InAlP2 (P-4m2) with Ge on 12.5% of the In sites (1.4×10²¹ cm⁻³), ordered alloy, periodic array of neutral dopants, at the undoped r2SCAN lattice, no spin-orbit coupling by DFT (r2SCAN) (remark: not checked against measurements) => energy of the conduction valley at 0.21 of the way from Γ to Z relative to the band edge (undoped host) 0.134 eV, energy of the conduction valley at R relative to the band edge (undoped host) 0.267 eV